Calculated properties

At the r²SCAN level, Rb₃LaI₆ in No. 12 (remark: doubtful) shows a hole effective mass m_h* harmonically averaged over directions of 6.676 m_0.